Simulation summary

Compound; Space group; System; Method; Remark; Surface energy per unit area [J/m^2]
ordered SrHf0.5Ti0.5O3(100); I4/m; 11.2 Å film; RPBE; doubtful: it includes the strain energy of another functional's geometry; 0.83